Calculated properties

compound & space group & method & n-type Fermi-level limit below E$_C$ [eV] & E$_{pin}$(p-type) − E$_{VBM}$ [eV] & lesser of the p-type doping limit above E$_V$ and the n-type doping limit below E$_C$ [eV] \\
\hline
wurtzite-derived orthorhombic ZnSnN$_2$ & Pna2$_1$ & the study of doping limits (r2SCAN, against HSE06's band edges) & -0.97 & 0.90 & -0.97 \\